DFT results

## ReTe2 in Pa-3, (001) surface, 6.5 Å film
MACE-MPA-0 (machine-learned potential) results
surface energy γ: 0.2 J/m²

## BaPbSO6 in F-43m, cubic, neutral Ba vacancy defect, 36-atom cell, from the pure elements
r2SCAN+rVV10 results
remark: doubtful: it includes the strain energy of another functional's geometry
defect formation enthalpy ΔH_f: 8.4 eV

## 3R-NbS2 in R3m, rhombohedral, 2D slab, 4 layers
DFT-LDA results
N(E) within ~0.2 eV of E_F: 0.853 states/eV per atom

## CdI2-type MgI2
rev-vdW-DF2 results
calculated band gap: 3.4 eV

## Al3NPAs in P3m1, (11-20) surface, 7.3 Å film
DFT (PBE) results
calculated lowest direct band-gap energy E_dir: 1.365 eV

## In2Ga3AlN6 in P3m1, trigonal, neutral N vacancy defect (site 3 of 6), 48-atom cell
DFT (PBEsol) results
remark: doubtful
net μ_spin per cell: 0.250 μ_B
largest local magnetic moment (spin contribution): 0.010 μ_B

## Ca2Au2Pb(1 0 0) surface in P4/mbm, tetragonal, 3.9 Å film
DFT-LDA results
nearest-neighbor distance averaged over all atoms: 2.890 Å
z_max − z_min of the slab's atomic positions: 2.238 Å
shortest interatomic distance: 2.863 Å

## Ni2PAsS2 in P21
DFT (PBEsol) results
N(E) within ~0.4 eV of E_F: 0.510 states/eV per atom

## VO2(R), (1 0 0) surface, 6.8 Å film
DFT (PBEsol) results
nearest-neighbor distance averaged over all atoms: 1.824 Å
z_max − z_min of the slab's atomic positions: 6.473 Å
shortest interatomic distance: 1.773 Å

## CrN(11-20) surface in P-6m2, hexagonal, 8.0 Å film
DFT (PBE) results
magnetization M: 0.4 μ_B/atom

## ordered In0.5Al0.5N in R-3m, rhombohedral, neutral In vacancy defect, 28-atom cell
DFT (PBEsol) results
calculated widest gap in the density of states around E_F: 2.012 eV
calculated occupied-unoccupied gap: 0.000 eV
measured: In0.5Al0.5N (alloy, wurtzite, P63mc): optical gap = 2.56 eV (film, sputtered on sapphire, degenerate n-type 10^20-10^21 cm-3, Burstein-Moss shifted)

## ordered Hf0.75Zr0.25Mn2 in P3m1, trigonal
DFT (PBE) results
magnetization M: 0.3 μ_B/atom

## Bi2Te2Se in R-3m, rhombohedral, 2D slab, 2 layers
HSE06@PBE results
electron affinity (EA): 4.4 eV

## ordered Cu3In1.5Ga0.5ScO6 in P-31m, trigonal
MACE-MPA-0 (machine-learned potential) results
formation energy per atom: -1.7 eV atom⁻¹

## PtSSe in P-3m1, trigonal, neutral Pt self-interstitial, 24-atom cell
vdW-DF-C09 results
N(E) within ~0.4 eV of E_F: 0.321 states/eV per atom

## ordered PbS0.25Se0.25Te0.5(0 1 0) surface in C2/m, monoclinic, 4.4 Å film
DFT (PBEsol) results
valence band maximum below the vacuum level: 4.8 eV

## PbSe in Cmcm, orthorhombic, 2D slab, 2 layers
HSE06@PBE results
calculated lowest direct band-gap energy E_dir: 1.565 eV
measured: bulk PbSe (rocksalt, Fm-3m): smallest direct gap = 0.29 eV (300 K, direct)

## C in Fd-3m, (111) surface, 10.3 Å film, hydrogen-capped
PBE+D3(BJ) results
remark: doubtful: it includes the strain energy of another functional's geometry
surface formation energy with respect to the bulk and H2 molecules: -0.698 J/m²

## WMo2S3Se3 in Cm, monoclinic, 2D slab, 1 layer
HSE06@PBE results
remark: doubtful
valence band maximum below the vacuum level: 5.8 eV

## TiSnSe4(1 1 0) surface in Imma, orthorhombic, 7.8 Å film
DFT (PBE) results
calculated band gap: 0.3 eV

## Ga2TeSe in R3m, sheet, 3 layers
optB86b-vdW results
remark: doubtful
electron affinity (EA): 4.1 eV

## ZrTi2H3 in Pm, monoclinic, substitutional Mo on the Ti site (site 2 of 2), 1 in 8
DFT (PBE) results
a-axis length: 3.740 Å
b-axis length: 4.828 Å
c-axis lattice parameter: 7.372 Å
avg. dopant–NN distance (4 neighbors): 1.865 Å
change in average atomic volume: -2.789 %

## AgCu2Sn(0 0 1) surface in Cmcm, orthorhombic, 11.0 Å film
DFT-LDA results
N(E) within ~0.2 eV of E_F: 0.339 states/eV per atom

## LiNiP, (100) slab, about 8 Å thick (on the ordered crystal's own axes), with Ga for the outermost Li
DFT (PBE) results
N(E) within ~0.2 eV of E_F: 0.610 states/eV per atom

## ordered LiTa0.5Nb0.5O3(11-20) surface in R-3, rhombohedral, 5.2 Å film
HSE06@PBE results
remark: doubtful: the cells may differ in a second way, such as a distortion that only some of them made, so their differences needn't come from the stated change
calculated band gap: 5.6 eV

## ordered W0.25Mo0.75Te2 in Imm2, orthorhombic, neutral Te vacancy defect (site 4 of 4), 24-atom cell, from the pure elements
rev-vdW-DF2 results
defect formation enthalpy ΔH_f: 2.9 eV

## Pb4SeS3 in Pm-3m
DFT (PBE) results
formation energy per atom: -0.5 eV atom⁻¹

## CdZn5O6 in P3m1, trigonal
PBE0@PBE results
calculated widest gap in the density of states around E_F: 2.429 eV
calculated occupied-unoccupied gap: 2.429 eV

## ordered BiSbSe1.5Te1.5 in Pm, monoclinic, 2D slab, 1 layer
DFT-LDA results
valence band maximum below the vacuum level: 5.4 eV

## rutile HfO2(0 0 1) surface, 6.4 Å film
HSE06@PBE results
calculated band gap: 5.8 eV
measured: bulk HfO2 (phase not stated): band gap = 5.68 eV

## RuCuAl12 in Amm2, Ga substituting for Al (next to 9 Al and 2 Ru), 1 in 48
r2SCAN+D3(BJ)-ATM results
remark: doubtful: it includes the strain energy of another functional's geometry
substitution energy: 0.3 eV

## ordered Sn0.5Si0.5O2(0 1 0) surface in Cmmm, orthorhombic, 12.9 Å film
PBE0@PBE results
electron affinity (EA): 5.0 eV